## O-vacancy defect near the interface between GeO2 and Ge(001), 3.5 Å into the amorphous GeO2 from interface 2, at a site bonded to 2 Ge
hybrid DFT (HSE06) results
remark: one site in one model; one charge is only metastable; this method missed its lab check
transition level above valence band of amorphous GeO2 (+2/0): 2.58 eV
transition level below conduction band of amorphous GeO2 (+2/0): 2.61 eV
transition level above valence band of Ge (+1/0): -0.97 eV
transition level below conduction band of Ge (+1/0): 1.63 eV
transition level above valence band of amorphous GeO2 (+1/0): 2.30 eV
transition level below conduction band of amorphous GeO2 (+1/0): 2.88 eV